PbNi2O4 in Fd-3m by HSE12 → lowest zone-center optical phonon frequency (negative if imaginary) 109.8 1/cm
ordered K0.5Na0.5Mg0.25Zn0.75P in Fmm2, uniaxial [100] strain of +2% by DFT-HSE06 → lowest zone-center optical phonon frequency (negative if imaginary) 92.41 1/cm